Compound  Space group  System  Method  Remark  Result
In4SnTe7  #31  -  r2SCAN+rVV10  -  lattice thermal conductivity along the a axis at 300 K from the Boltzmann transport equation with r2SCAN 0.42 W/(m·K); component of the lattice thermal conductivity tensor along b at 300 K (DFT-r2SCAN, BTE) 0.46 W/(m·K); lattice thermal conductivity along the c axis at 300 K (BTE, r2SCAN) 0.73 W/(m·K); phonon mean free path at 50% cumulative lattice thermal conductivity at 300 K (BTE, r2SCAN) 16.4 nm; direction-averaged phonon thermal conductivity of the isotopically pure crystal at 300 K from the Boltzmann transport equation with r2SCAN 0.54 W/(m·K); relative weight of four-phonon processes in the scattering of heat-conducting phonons at 300 K (r2SCAN Boltzmann transport) 25.0 %
(010) Ti8ON3 surface  #10  -  r2SCAN  -  specific surface energy 2.59 J m-2
Sc2In4O9  #165  -  r2SCAN  -  phonon thermal conductivity κ_ph in the direction where it is highest, from the Boltzmann equation with r2SCAN at 300 K 10.42 W/(m·K); increase in κ_L from natural abundance to isotopically pure at 300 K in r2SCAN 0.5 %
Ti3Ta2B6  #65  -  PBEsol  -  phonon-limited resistivity along the most conductive direction at 300 K, including spin-orbit coupling 7.66 μΩ-cm; resistivity anisotropy ρ_max/ρ_min with SOC 2.78; phonon-limited resistivity at 77 K from the Ziman formula, including spin-orbit coupling 0.79 μΩ-cm; phonon-limited temperature coefficient of resistivity α (300 K, SOC included) 0.487 % per K; τ_Drude (300 K, SOC) 22.6 fs; PBEsol+SOC intraband plasma frequency 4.19 eV
(10-10) K2Ca2Si2O7 surface  #162  -  r2SCAN  -  IP 3.98 eV
NaDyCu6O8  #200  -  r2SCAN+U  with a line 87% as strong at 398 cm⁻¹  wavenumber of the strongest IR band 518 1/cm
Cu2ZnSiSe3S  #8  -  r2SCAN  -  clamped-ion permittivity ε_∞ computed with the r2SCAN functional 7.90
Lu2V2O7  P-1  temperature: 300, mass of: Lu, mass: 114.8  Boltzmann equation in r2SCAN+U, with Lu's mass set to 114.8  without scattering by spins  b-axis κ_L at 300 K (r2SCAN+U, phonon BTE, one element's mass altered) 6.47 W/(m·K); κ_ph ∥ c (300 K, phonon BTE, r2SCAN+U, mass of one atomic species changed) 6.46 W/(m·K)
Ba3Ag2S4  #12  -  PBEsol, with the gap widened to HSE06's  -  electronic part of the relative permittivity after widening the bandgap to that of HSE06 5.5; ε_static (E_g widened to the HSE06 value) 18.7
orthorhombic LaGaO3  Pnma  -  TASK  -  computed direct–fundamental bandgap difference (TASK) 0.11 eV
Al2Sn2O7  #15  -  r2SCAN+rVV10  -  enthalpy of formation -2.42 eV/atom
La4Ni2InB6  Cmmm  -  r2SCAN  -  rigidity modulus 33 GPa; tensile modulus 84 GPa